{"formula": "BaRh₂Ge₂", "sg": "I4/mmm, No. 139", "xc": "DFT (r2SCAN)", "mean phonon frequency (Ba) [cm-1]": 84, "mean phonon frequency (Rh) [cm-1]": 165, "mean phonon frequency (Ge) [cm-1]": 185}
{"formula": "ZrZnGaAl", "sg": "Pmmm, No. 47", "xc": "DFT (r2SCAN)", "highest phonon energy [meV]": 41}